| Compound | Space group | System | Functional | Remark | Result |
|---|---|---|---|---|---|
| orthorhombic diiridium trisulfide | Pbcn, #60 | native Ir interstitial (Ir_i) | HSE06 | - | transition level above valence band (+2/+1) 0.29 eV; transition level below conduction band (+2/+1) 1.49 eV; transition level above valence band (+1/0) 0.62 eV; transition level below conduction band (+1/0) 1.16 eV; transition level above valence band (0/-1) 1.18 eV; transition level below conduction band (0/-1) 0.60 eV |
| orthorhombic CoSbS3 | Pnma, #62 | H interstitial defect (H_i) | DD-RSH-CAM | - | transition level above valence band (+1/0) 0.19 eV; transition level below conduction band (+1/0) 0.91 eV |
| AgMg2InSe4 | I-42m | Mg vacancy | HSE06 | further charges may be stable | transition level above valence band (+2/0) 0.53 eV; transition level below conduction band (+2/0) 1.68 eV |
| ZnGaAlO4 | Imma | Zn vacancy | HSE06 | further charges may be stable | transition level above valence band (+4/+2) 0.54 eV; transition level above valence band (+2/-1) 1.27 eV; transition level below conduction band (+2/-1) 3.83 eV |